DFT results

a-InGaZnO4 at a low density of 4.75 g/cm³, O atom (bonded to 1 Ga and 2 Zn at 1.76 to 1.97 Å), sample 5, generated by quenching, no defect introduced by r²SCAN (remark: such values missed their lab check; a learned potential made the glass; the sign means little, as η is near 1) => C_Q(¹⁷O) 4.69 MHz, electric-field-gradient (EFG) asymmetry η 0.92
the gas-phase reaction BCl(NMe2)2 → BCl(NMe2) + NMe2 by ωB97M(2)//PBE0-D3(BJ) (remark: not checked against measurements) => bond dissociation energy at 298 K (as an enthalpy) 471.1 kJ/mol
rutile TiO2 (space group P4_2/mnm), point defect V_O, charge +1, spin 1/2, about Cs symmetry, nucleus: Ti with 6 O at 1.87 to 2.02 Å, 2.82 Å from the atom with the most spin by DD-PBE0 on HSE06 geometries (remark: hardly checked against measurements for such a metal; the defect's images may have set the spin's place; its structure isn't quite that of the measured centre; the orbital term is left out, and may be large) => titanium-47 axial hyperfine parameter b, defined by A∥ = a + 2b -1.95 MHz
bixbyite In2O3 (space group Ia-3), vacancy of In, charge +1, spin 1, on the In site with 6 O at a mean 2.19 Å, about C1 symmetry, nucleus: O with 1 O at 1.31 Å and 1 In at 2.47 Å, 3.66 Å from the atom with the most spin, mean of 2 alike by r²SCAN on HSE06 geometries (remark: a lower, rearranged state exists; the state is in doubt; in a test radical the isotropic part was over 25% off the all-electron value) => a_iso(¹⁷O) -35.0 MHz, b(¹⁷O) in A∥ = a + 2b -40.9 MHz
gas-phase reaction NbF5(SMe2) → NbF5 + Me2S by ωB97M-V//PBE0-D3(BJ) (remark: not checked against measurements) => bond dissociation energy at 298 K (as an enthalpy) 86.9 kJ/mol, reaction Gibbs energy, ΔrG, at T = 298 K and p = 1 bar 41 kJ/mol, reaction Gibbs energy, ΔrG, at T = 500 K and p = 1 bar 8 kJ/mol, reaction Gibbs energy, ΔrG, at T = 700 K and p = 1 bar -23 kJ/mol
surface decomposition of CH3CH2CH3* to CH3CH2CH2* + H* on the Si termination of Mo3Si(110) by harmonic transition-state theory on optB88-vdW//rev-vdW-DF2 (remark: the same calculation in rev-vdW-DF2 missed its lab check on barriers; the barrier may be too low, as DFT didn't follow the whole path) => log10 of the forward rate constant in s⁻¹ at 200 °C 0.3, log10 of the forward rate constant in s⁻¹ at 300 °C 2.2, log10 of the forward rate constant in s⁻¹ at 400 °C 3.6, log10 kb (s⁻¹ per site, unit coverages) at 300 °C 5.4, reactive sticking coefficient at 300 °C (log10) -9.5
amorphous In-Ga oxide (In:Ga = 1:1), O atom (bonded to 1 In and 2 Ga at 1.81 to 2.23 Å), defect-free, quenched sample 2 by r²SCAN with semicore states (remark: such values missed their lab check; a learned potential made the glass) => C_Q(¹⁷O) 4.89 MHz
layered hexagonal AlN alloyed with In (33.3% of the cation sublattice), flat layers imposed, lattice-matched in plane to wurtzite (0001), biaxially strained by -3%, one SQS supercell (Al32In16N48) by GGA-PBEsol (remark: not checked against measurements) => cell length a 3.149 angstrom, c 5.777 angstrom
Al-substituted polar orthorhombic Hf0.5Zr0.5O2 with Al on 6.25% of cation sites, having compensating vacancies on 1.56% and uncompensated vacancies on 3.12% of its O sites, zero stress, single Hf15Zr15Al2O61 SQS, homogeneous polarization switching via the tetragonal phase by HSE06 on r²SCAN+rVV10 geometries => theoretical energy band gap (at the transition state) 1.78 eV
amorphous InGaO_x (In/Ga = 2/1), O atom (bonded to 2 In and 1 Ga; 3.18 Å from the defect) at an O vacancy holding one H (charge +1; as H on metal; the missing O was bonded to 2 In and 1 Ga; nearest metals In at 2.0 Å, In at 2.1 Å, Ga at 2.8 Å, In at 3.1 Å and Ga at 3.2 Å) by HSE06 on r²SCAN geometries (remark: such values missed their lab check; a learned potential made the glass; includes a lasting rearrangement of the glass) => C_Q(¹⁷O) 3.89 MHz
gaseous TaEtCl3⁺, singlet, rearranged, cation of: trichloro(ethyl)tantalum by ωB97X-D3(BJ) => shortest Ta–C distance 2.056 angstrom, shortest Ta–Cl distance 2.210 angstrom
gaseous PO2I⁺, doublet, cation of: iododioxophosphorus by ωB97X-D3(BJ) => Hirshfeld charge q(P) 0.66 e, Hirshfeld charge q(O) per atom -0.21 e, Hirshfeld charge q(I) 0.75 e, Hirshfeld Nα − Nβ for the P atom 0.00, Hirshfeld atomic spin population of each O 0.03, Hirshfeld Nα − Nβ for the I atom 0.93